Calculated properties

| formula | method | remark | thermodynamic energy threshold E<sub>thr</sub> at 0 K [eV] |
|---|---|---|---|
| the gas-phase dissociative electron attachment e⁻ + GaF3(NHMe2) → GaF2(NHMe2) + F⁻ | CCSD(T)//ωB97X-D3(BJ) | not checked against measurements | 2.48 |